DFT results

Crystal & Space group & Functional & Net magnetic moment [μB/atom] \\
\hline
triclinic V₂P₄S₁₃ & P1̄ & r2SCAN+rVV10 & 0.00 \\